compound & symmetry & case & functional & remark & result \\
\hline
monoclinic zirconium dioxide & #14 & zirconium-site palladium (PdZr), charge +1, spin 1/2, about C1 symmetry, nucleus: Pd with 6 O at 1.94 to 2.11 Å, part of the defect, 2.0 Å from the atom with the most spin & r2SCAN on HSE06 geometries & transition-metal guests' couplings missed their lab check; a lower, rearranged state exists; the orbital term is left out, and may be large & axial ¹⁰⁵Pd hyperfine coupling b (A∥ = a + 2b) 6.44 MHz \\
amorphous Si₂N₂O surface carrying 1.7 NH₂, 3.4 OH and 3.4 NH per nm², with 3.4 HF per nm² adsorbed & - & removal of one surface atom as H2O(g), in-plane supercell area: 1.18 nm2 & HSE06//r2SCAN+rVV10 & not checked against measurements; a rebuilt layer, which a real surface needn't reach; an upper bound; one patch of a glass that a learned potential made; the starting surface has a lower form & removal energy (at the easiest site found, with any ligands taken from the surface) 1.13 eV \\
Ni2Al3 & P-3m1 & Y migration by the vacancy mechanism, on Al's site, paired with a vacancy of Al & r2SCAN & this method missed its lab check & activation energy of diffusion at a fixed vacancy concentration 0.48 eV \\
a-InZnO (In:Zn = 1:2) & - & O atom (bonded to 4 Zn; 3.35 Å from the defect) at an O vacancy holding two H (charge 0; as two H on metals; the missing O was bonded to 1 In and 3 Zn; nearest metals Zn at 1.8 Å, In at 1.8 Å, Zn at 2.2 Å, Zn at 2.7 Å and In at 3.2 Å) & HSE06 on r2SCAN geometries & such values missed their lab check; a learned potential made the glass & quadrupole coupling C_Q of ¹⁷O 1.67 MHz \\